DFT results

r²SCAN run on Ca2MnIr3 [R-3m, rhombohedral] finished: elastic constant (C11) = 234 GPa, elastic constant (C12) = 130 GPa, elastic constant (C13) = 78.9 GPa, elastic constant (C33) = 207 GPa, elastic constant (C44) = 46.3 GPa, elastic constant (C14) = 6.6 GPa
r2SCAN+rVV10 run on La8SiSb5 [I-4, tetragonal] finished: elastic constant (C11) = 114 GPa, elastic constant (C12) = 36.1 GPa, elastic constant (C13) = 31.1 GPa, elastic constant (C33) = 105 GPa, elastic constant (C44) = 23.8 GPa, elastic constant (C66) = 25.9 GPa
r²SCAN run on Ta4Rh [I4/m, tetragonal] finished: elastic constant (C16) = -1.8 GPa
r²SCAN run on Ca3PtZn3 [C2/m, monoclinic] finished: elastic constant (C11) = 58.7 GPa, elastic constant (C12) = 37.8 GPa, elastic constant (C13) = 25.7 GPa, elastic constant (C22) = 59.7 GPa, elastic constant (C23) = 42.0 GPa, elastic constant (C33) = 72.7 GPa
r²SCAN run on Sc2S3 [P-1, triclinic] finished: elastic constant (C44) = 39.2 GPa, elastic constant (C55) = 39.2 GPa, elastic constant (C66) = 46.0 GPa, elastic constant (C14) = 0.9 GPa, elastic constant (C15) = -3.1 GPa, elastic constant (C16) = 1.6 GPa
r²SCAN run on Mn2Co [C2/m, monoclinic] finished: elastic constant (C44) = 16.6 GPa, elastic constant (C55) = 114 GPa, elastic constant (C66) = 116 GPa, elastic constant (C15) = 4.0 GPa, elastic constant (C25) = 2.2 GPa, elastic constant (C35) = 1.3 GPa
r2SCAN+U run on huanghoite-(Ce) (BaCe(CO3)2F) finished: elastic constant (C11) = 157 GPa, elastic constant (C12) = 59.2 GPa, elastic constant (C13) = 44.3 GPa, elastic constant (C33) = 104 GPa, elastic constant (C44) = 28.9 GPa, elastic constant (C14) = -11.7 GPa
r²SCAN run on orthorhombic Al2W3O12 finished: elastic constant (C44) = 52.5 GPa, elastic constant (C55) = 35.4 GPa, elastic constant (C66) = 31.7 GPa
r2SCAN+rVV10 run on GaTiSe3 [Pnma, orthorhombic] finished: elastic constant (C11) = 48.2 GPa, elastic constant (C12) = 17.5 GPa, elastic constant (C13) = 30.7 GPa, elastic constant (C22) = 95.4 GPa, elastic constant (C23) = 12.1 GPa, elastic constant (C33) = 44.3 GPa
r²SCAN run on MgRhGe2 [Cmcm, orthorhombic] finished: elastic constant (C11) = 150 GPa, elastic constant (C12) = 77.2 GPa, elastic constant (C13) = 94.0 GPa, elastic constant (C22) = 194 GPa, elastic constant (C23) = 53.7 GPa, elastic constant (C33) = 175 GPa
r²SCAN run on Y3Mg3Ir2Ag [P-62m, hexagonal] finished: elastic constant (C11) = 122 GPa, elastic constant (C12) = 63.3 GPa, elastic constant (C13) = 70.6 GPa, elastic constant (C33) = 118 GPa, elastic constant (C44) = 37.1 GPa
r²SCAN run on Sc3Mn2Si3 [Cmcm, orthorhombic] finished: elastic constant (C11) = 184 GPa, elastic constant (C12) = 72.2 GPa, elastic constant (C13) = 51.9 GPa, elastic constant (C22) = 162 GPa, elastic constant (C23) = 44.5 GPa, elastic constant (C33) = 212 GPa